Simulation summary

Compound  Symmetry  Functional  Remark  Result
YLuAt6  Amm2  r2SCAN+D3(BJ)  -  m$_h$* (harmonic average over directions) 0.956 m0; highest zone-center phonon frequency of the computed cell 163.8 cm-1; ΔE$_{mix}$ vs. Cmcm LuAt$_3$ and Cmcm YAt$_3$ 0.890 meV/atom
B$_3$PAsSb  Imm2  PBEsol  -  m$_h$* (harmonic average over directions) 0.239 m0; G$_{Hill}$ 116.0 GPa; aggregate Young's modulus Y (VRH) 270.5 GPa; isotropic Poisson ratio (VRH) 0.166; Vickers hardness (empirical model) 17.52 GPa
Mg$_3$ZnSi$_2$O$_8$  P$\bar{3}$m1  r2SCAN+rVV10  doubtful  m$_h$* (harmonic average over directions) 1.906 m0
KGaGeS4  I-4  LDA  -  m$_h$* (harmonic average over directions) 1.819 m0; G$_{Hill}$ 15.33 GPa; aggregate Young's modulus Y (VRH) 38.73 GPa; C$_{11}$ 56.76 GPa; C$_{12}$ 15.35 GPa
MgCd$_2$PbSSe$_3$  Pm  PBEsol  doubtful  m$_h$* (harmonic average over directions) 0.508 m0
LiBiF6  P312  HSE06  doubtful  m$_h$* (harmonic average over directions) 4.266 m0
CuHg$_2$AlSe$_3$S  Cm  HSE06  -  m$_h$* (harmonic average over directions) 0.282 m0; ΔE$_{mix}$ vs. I$\bar{4}$2m CuHg$_2$AlS$_4$ and I$\bar{4}$2m CuHg$_2$AlSe$_4$ 2.992 meV/atom
CdHgZnS$_3$  Imm2  r²SCAN  -  m$_h$* (harmonic average over directions) 0.296 m0